Computed values

formula, space group, system, method, remark, result
tetragonal CdY2Ag, No. 123, biaxially strained by -2.4% in the (001) plane, MACE-MPA-0 (machine-learned potential), -, "energy relative to the unstrained cell 6.020 meV/atom; mean in-plane stress, positive in tension -1.526 GPa"
monoclinic CaMgYWO6, No. 8, -, PBEsol, -, lowest optical phonon at the zone centre (negative if imaginary) 114.7 cm⁻¹
AgSc4Zr, P4/mmm, -, TPSS, -, calculated band gap 0.0 eV
Nb3Mo3PtAl, Pmm2, -, PBEsol, -, density of states within about 0.2 eV of the Fermi level 1.099 states/eV per atom; shear modulus (Hill average) 94.09 GPa; Young's modulus (Hill average) 248.1 GPa; Poisson's ratio (Hill average) 0.319; longitudinal speed of sound in a polycrystal 5.869 km/s; transverse speed of sound in a polycrystal 3.028 km/s
trigonal HfTi2SiC4, No. 156, -, r2SCAN, -, lowest optical phonon at the zone centre (negative if imaginary) 76.23 cm⁻¹; mean lattice thermal conductivity at 300 K 34.77 W/(m K); lattice thermal conductivity across the c axis at 300 K 47.23 W/(m K); mean lattice thermal conductivity at 300 K with a single isotope of each element 36.43 W/(m K)
tetragonal V2W, No. 139, lattice parameters set to Nb2W values, LDA, -, calculated band gap 0.0 eV
monoclinic Rb2YScSe4, No. 10, +1.2% [001] uniaxial strain, PET-OMAD-S (machine-learned potential), -, volume 28 Å³/atom
tetragonal SrRuRhAs2, No. 119, -, r2SCAN, -, calculated band gap 0.0 eV
tetragonal WNi2Cu, No. 123, -, PBEsol+DMFT, -, calculated band gap 0.0 eV
trigonal Pd3PtAg2S6, No. 164, -, HSE06, -, calculated band gap 1.4 eV
orthorhombic MgCa3O4, No. 47, -, PBEsol, -, lowest optical phonon at the zone centre (negative if imaginary) -79.28 cm⁻¹
HfTi3CN3, Pm-3m, -, r2SCAN, -, volume 10 Å³/atom
MgBeGe2AsP3, P1, -, r2SCAN, -, calculated band gap 1.3 eV
tetragonal Nb2PtPd, No. 123, -, r2SCAN, -, resistivity from phonons at 300 K (in the basal plane) 12.44 μΩ cm; resistivity from phonons at 300 K (along c) 9.837 μΩ cm; electron-phonon coupling constant λ 0.410; electrons' mean free path at 300 K 7.832 nm
tetragonal Ta2WV, No. 123, -, PBEsol, without LO-TO splitting, highest zone-center phonon 258 cm-1
CsRb3Br8, Cm, -, PBEsol, doubtful, electron effective mass 0.64 m_e
rhombohedral CaTiSb2, No. 160, -, HSE06, -, formation energy -0.7 eV/atom
trigonal AlSiCN, No. 156, biaxially strained by +1.5% in the (11-20) plane, LDA, -, "energy relative to the unstrained cell 6.794 meV/atom; mean in-plane stress, positive in tension 7.184 GPa"
tetragonal LaGa6AlN8, No. 111, -, HISS+SOC, -, calculated band gap 2.9 eV
laurite (ruthenium disulfide), -, at p = 9 GPa, PBEsol, -, shear modulus (Hill average) 142.9 GPa; Young's modulus (Hill average) 357.6 GPa; elastic constant C11 515.8 GPa; elastic constant C12 102.1 GPa; elastic constant C44 111.1 GPa
triclinic TlPS2TeSe, No. 1, -, r2SCAN, without LO-TO splitting, highest zone-center phonon 521 cm-1
rhombohedral YWN3, No. 161, -2% [11-20] uniaxial strain, PBEsol, -, "energy relative to the unstrained cell 2.885 meV/atom; uniaxial stress, positive in tension -4.106 GPa"
rhombohedral CdGaAsS, No. 160, -, HSE06, -, calculated band gap 1.3 eV
tetragonal Pd2Au2Sn, No. 139, lattice parameters set to Pd2Au2Al values, r2SCAN, -, mean distance to the nearest neighbour 2.737 Å; mean distance from the Sn site to its 8 nearest neighbours 2.700 Å
monoclinic Ba2SnS4, No. 11, -, r2SCAN, -, electron effective mass 0.52 m_e
beta-Al2TiO5, Cmcm, -0.75% biaxial strain in the (100) plane, PBEsol, -, static dielectric constant 14
BeCd2ZnTe4, R3m, +2% biaxial strain in the (0001) plane, PBEsol, without LO-TO splitting, highest zone-center phonon 461 cm-1
CdGa2Se2, R-3m, -, LDA, -, volume 25 Å³/atom
tetragonal TaW3, No. 123, -, PBEsol, -, formation energy -0.1 eV/atom
FeCu2Al4, I4/mmm, -, HSE06, -, bulk modulus 125 GPa
tetragonal Ti2NiAg, No. 99, -, PBEsol, -, density of states within about 0.2 eV of the Fermi level 0.626 states/eV per atom; mean Fermi velocity 3.240 10⁵ m/s; shear modulus (Hill average) 58.63 GPa; Young's modulus (Hill average) 154.8 GPa; elastic constant C11 201.0 GPa; elastic constant C12 115.4 GPa
cubic Ta2CrCo, No. 225, -, LAK, -, magnetic moment 0.3 μB/atom